formula & space group & case & theory & remark & result \\
\hline
monoclinic TaAs$_2$ & C2/m & - & PBEsol & - & volume 17.7 Å³ per atom \\
α-Ta & - & - & PBEsol & - & density of states within about 0.2 eV of the Fermi level 1.355 states/eV per atom; mean Fermi velocity 5.895 10⁵ m/s \\
TiVGeSi3 & C2 & - & PBEsol & - & volume 13.5 Å³ per atom \\
CdHgSTe & R3m & (11-20) surface, 6.6 Å film & PBEsol & - & surface energy 0.24 J/m² \\
monoclinic Sn$_2$Mo$_2$Se$_7$S & Pm & - & PBE+D3(BJ) & - & density of states within about 0.4 eV of the Fermi level 0.371 states/eV per atom \\
CsBrF6 & R-3 & (11-20) surface, 8.0 Å film & PBE+D3 & doubtful: it includes the strain energy of another functional's geometry & surface energy 0.16 J/m² \\
rhombohedral Al$_2$SeS & R3m & - & HSE06@PBE & - & calculated band gap 2.01 eV \\
monoclinic In$_2$AlAs$_3$ & Cm & - & PBE & - & calculated gap between filled and empty levels 0.127 eV \\
trigonal Pt$_2$Si & P31m & neutral Vac$_{Si}$ (site 2 of 2), 27-atom cell & PBEsol & - & density of states within about 0.4 eV of the Fermi level 0.412 states/eV per atom \\
trigonal TiNbC & P3m1 & - & SevenNet-l3i5 (machine-learned potential) & - & volume 13.8 Å³ per atom \\
tetragonal Pb$_2$TeS & P4/mmm & - & PBEsol & - & shear modulus (Hill average) 28.30 GPa; Young's modulus (Hill average) 71.30 GPa; energy of mixing from PbS and PbTe in the Fm-3m structure 92.11 meV/atom; Poisson's ratio (Hill average) 0.260; longitudinal speed of sound in a polycrystal 3.334 km/s; transverse speed of sound in a polycrystal 1.899 km/s \\
rhombohedral Li$_4$NI & R$\bar{3}$m & neutral H$_{i}$, 24-atom cell & HSE03 & - & calculated gap between filled and empty levels 0.000 eV \\
beta-Si3N4 & P63/m & (0001) surface, 5.8 Å film & HSE06@PBE & - & ionization energy 7.07 eV \\
orthorhombic Zn$_5$S$_2$Se$_2$Te & Imm2 & - & Stillinger-Weber (force field) & - & shear modulus (Hill average) 34.88 GPa; Young's modulus (Hill average) 92.32 GPa; Poisson's ratio (Hill average) 0.324; longitudinal speed of sound in a polycrystal 5.228 km/s; transverse speed of sound in a polycrystal 2.670 km/s; elastic Debye temperature 313.3 K \\
orthorhombic WMo$_3$S$_8$ & Pmm2 & P$_{S}$ (site 3 of 4), 1 in 16 & r2SCAN+D3(BJ)-ATM+SOC & - & calculated widest gap near the Fermi level 0.481 eV; calculated gap between filled and empty levels 0.000 eV \\
orthorhombic CoNiB$_2$ & Amm2 & (010) slab, 7.2 Å film & PBEsol & - & surface energy 3.17 J/m² \\
trigonal MoSTe & P$\bar{3}$m1 & - & PBE+D3(BJ) & - & volume 20.6 Å³ per atom \\
HfTaC2 & R-3m & (11-20) surface, 6.3 Å film & LDA & - & work function 4.06 eV \\
tetragonal Li$_5$GaN$_2$Te & P4/mmm & Sb$_{Te}$, 1 in 4 & PBEsol & doubtful: the moment doesn't fit the electron count, so bands are partly filled on this k-mesh & calculated gap between filled and empty levels 0.000 eV \\
tetragonal ScZr$_2$C$_3$ & I4/mmm & (001) slab, 13.8 Å film & PBE & - & surface energy 1.71 J/m² \\
rhombohedral InGaCuO$_4$ & R3m & neutral Vac$_{O}$ (next to 1 Ga), 28-atom cell & PBE & - & largest shift of a host atom 0.451 Å \\
triclinic MgCdHg$_3$ZnTe$_6$ & P1 & - & PBE & - & electron effective mass 0.04 electron masses \\
Mn2SSe & P3m1 & (11-20) surface, 8.0 Å film & PBEsol & not the ground state; doubtful & density of states within about 0.2 eV of the Fermi level 0.325 states/eV per atom; spin polarisation near the Fermi level -20.85 % \\
Nb4CP3 & P3m1 & S substituting for P (site 3 of 6), 16.7% S & r²SCAN & - & density of states within about 0.4 eV of the Fermi level 0.468 states/eV per atom \\